Computed values

crystal  symmetry  lab value  method  remark  E_f [eV per atom]
Sr2TeSeO6  Pm  -  GGA-PBEsol  -  -2.00
Cl1 N1 Ni2  P-4m2  -  GGA-PBEsol  -  0.04
TiTa2W2Cr  C2/m  -  GGA-PBE  doubtful: it includes the strain energy of another functional's geometry  -0.05
Ba2SrPb3O9  Pm  -  r²SCAN  doubtful  -1.87
Si6 Ta2 Zr1  C222  -  rSCAN  doubtful: it includes the strain energy of another functional's geometry  -0.48
SrVSb2  I4/mmm  -  GGA-PBEsol  not the ground state  -0.44
fluorite cadmium difluoride  -  formation enthalpy -700.4 kJ/mol (298 K, fluorine bomb calorimetry)  GGA-PBEsol  -  -2.17
Cr3 O6 Ti1  R3  -  r²SCAN  doubtful: it includes the strain energy of another functional's geometry  -2.57
Mg3 S2 Se1  I-4m2  -  r²SCAN+D3(BJ)  doubtful: it includes the strain energy of another functional's geometry  -1.63
Cr1 N3 Ta2  P-6  -  TPSS  doubtful: it includes the strain energy of another functional's geometry  -0.79
V3CP  Cmcm  -  GGA-PBE  -  -0.71
W2Mo2Se7Te  P3m1  -  PBE+D3(BJ)  -  -0.56
Al2 Bi1 O6 Sc1  P-3m1  -  GGA-PBEsol  -  -2.67
Br1 Cs2 P1 Rb2  R-3m  -  GGA-PBE  -  -0.74
Br6 Fe1 Mn1  R3  -  rev-vdW-DF2  -  -0.79
As3 Bi1 Cd6  R-3m  -  DFT-LDA  -  0.16
HfTaSi8C10  Cm  -  PET-OMat-S (machine-learned potential)  -  -0.11
Al1 Bi3 N4  P-43m  -  PET-MAD-S 1.6 (machine-learned potential)  -  0.42
As4 Ga5 In3 N4  P3m1  -  DFT-LDA  doubtful: it includes the strain energy of another functional's geometry  -0.12
Cd3 O6 Sc2  R3m  -  GGA-PBEsol  -  -2.12
Cs1 Ge2 I6 Rb1  Pm  -  r²SCAN  doubtful: it includes the strain energy of another functional's geometry  -1.03
Be1 S2 Zn1  R-3m  -  GGA-PBE  -  -0.46
C6 Hf2 Mo1 Ta3  Cm  -  optB88-vdW  doubtful: it includes the strain energy of another functional's geometry  -0.75
C4 Eu1 Zr1  C2/m  -  SevenNet-0 (machine-learned potential)  doubtful: it relaxed to a cell whose proportions differ from the given one's by over 8%  -0.14